Task: estimate the r²SCAN result for WRh₃ (No. 194).
Answer: G 148 GPa and Young's modulus E 383 GPa

Task: estimate the r2SCAN+rVV10 result for SrAg2SiSe4 (I222).
Answer: G 17 GPa and Young's modulus E 46 GPa

Q: What does r²SCAN give for Fe₂Co₅Ga (No. 55)?
A: The G is 60 GPa and the Young's modulus E is 161 GPa.

Task: estimate the r2SCAN+rVV10 result for BiBr2F (Immm).
Answer: G 14 GPa and Young's modulus E 34 GPa